Computed values

crystal  case  theory  remark  stable charge state at the a-HfO2 VBM [e]  stable charge state with the Fermi level at the conduction band minimum of a-HfO2 [e]
near-interfacial O_i defect in an a-HfO2/a-Al2O3 stack  3.2 Å into amorphous HfO2 from interface 2, bonded to 1 Al + 1 Hf + 1 O at charge +2 and to 1 Al + 2 Hf at charge -2  TASK  one site in one model; shallow levels aren't counted; its depth differs with its charge  1  -2